DFT results

Calculations on hydrolytic cleavage of the silicon–oxygen bond of the SiO2 model compound Si(OH)3-OSiH3 by H3O⁺ in aqueous acid (explicit solvation by 4 further H2O, 1 mol dm⁻³ etchant, by an associative mechanism) with ωB97M-V/C-PCM//B3LYP-D4 (remark: this method missed its lab check; probably too high, as the hydronium must stay beside the bond) yield a reactant-complex free energy at 25 °C, referenced to the free reactants of 28.4 kJ/mol, a Gibbs free energy at 25 °C of adduct intermediate Int1 referenced to the infinitely separated reactants of 68.3 kJ/mol, a G_rel of intermediate 2 (adduct, 25 °C, reference: reactants at infinite separation) of 81.6 kJ/mol, a ΔG(separated reactants → TS3, 25 °C) for Si–O cleavage coupled with 2 H transfers of 83.3 kJ/mol and a Gibbs free energy of the product complex relative to the separated reactants at 25 °C of 46.8 kJ/mol.

Calculations on the aqueous cleavage of the Si-O bond of Si-OH at a bridgehead of the cage Si(OSiH2O)3SiH (a cluster model of SiO2) by acid hydrolysis with H3O⁺ (explicit solvation by 3 further H2O, 1 mol dm⁻³ etchant, by an associative mechanism) with ωB97M-V/SMD//B3LYP-D4 (remark: this method missed its lab check; probably too high, as the hydronium must stay beside the bond) yield a reactant-complex free energy at 25 °C, referenced to the free reactants of 34.3 kJ/mol, a ΔG(separated reactants → intermediate adduct) at 25 °C of 83.5 kJ/mol and a Gibbs free energy of the product complex relative to the separated reactants at 25 °C of 41.6 kJ/mol.

Calculations on the aqueous oxidation of the Si-H bond of an edge Si(OH)-H group on an H-capped ten-atom silicon cage modelling the Si(100) face, by H2O2 with HF (microsolvated by 3 additional waters, 1 M etchant with its components preassociated, oxidation via a stepwise route) with r2SCAN-D4/SMD//B3LYP-D4 (remark: this method missed its lab check) yield a reactant-complex free energy at 25 °C, referenced to the free reactants of 19.6 kJ/mol, a ΔG(separated reactants → TS1) for Si-O formation with 2 H transfers at 25 °C of 63.7 kJ/mol, a ΔG(separated reactants → intermediate adduct) at 25 °C of 58.8 kJ/mol, a relative Gibbs free energy of transition state 2 vs. separated reactants, H–O bond forming, Si–H and O–O bonds breaking and 2 H transfers, at 25 °C of 61.8 kJ/mol and a Gibbs free energy of the product complex relative to the separated reactants at 25 °C of -425.0 kJ/mol.